{"compound": "amorphous SiO2 with a surface OH density of 4.1 nm⁻²", "system": "reaction O-H* + SiHCl3 → O-SiCl3* + H2 (first ligand exchange), in-plane supercell area of 1.45 nm²", "method": "r2SCAN+rVV10", "remark": "one patch of a glass that a learned potential made; charges from the smooth valence density", "effective Bader charge at the TS geometry of the Si atom taking part in the reaction [e]": 2.92}